Simulation summary

According to vdW-DF3-opt2, a neutral Se vacancy defect in ordered PbS0.75Se0.25 [P-1] (32-site supercell, all Δμ = 0 relative to the elemental phases) (remark: doubtful: it includes the strain energy of another functional's geometry) has a formation energy E_f of 2.15 eV.
According to HSE06, a neutral Ni vacancy defect in Ir3NiSi2 [P-4m2] (24-site supercell, all Δμ = 0 relative to the elemental phases) (remark: doubtful: it includes the strain energy of another functional's geometry) has a formation energy E_f of 1.87 eV.
At the MACE-MPA-0 (machine-learned potential) level, a neutral Te vacancy (site 4 of 6) in Sc2BiSbTe6 [Cm] (30-atom cell, from the pure elements) (remark: doubtful: it includes the strain energy of another functional's geometry) shows a formation energy E_f of 2.43 eV.
At the HSE06 level, a neutral Fe vacancy in FeCoSi [P-62m] (27-atom cell, from the pure elements) (remark: doubtful: it includes the strain energy of another functional's geometry) shows a formation energy E_f of 1.57 eV.
According to MACE-MPA-0 (machine-learned potential), a neutral vanadium antisite on the Mn site in V6MnIn [Pm-3] (32-site supercell, all Δμ = 0 relative to the elemental phases) has a formation energy E_f of 0.46 eV.
According to PBEsol, the neutral C interstitial in BaSn2Ge2 [I4/mmm] (25-site supercell, all Δμ = 0 relative to the elemental phases) has a formation energy E_f of 2.66 eV.
At the MACE-MPA-0 (machine-learned potential) level, a neutral Mg vacancy defect in Mg2Y2Cu [C2/c] (30-site supercell, all Δμ = 0 relative to the elemental phases) shows a formation energy E_f of 1.20 eV.
According to MS-PBEl, a neutral Sr vacancy defect in Sr2CaLaIr [P4/mmm] (30-site supercell, all Δμ = 0 relative to the elemental phases) (remark: doubtful: it includes the strain energy of another functional's geometry) has a formation energy E_f of 1.27 eV.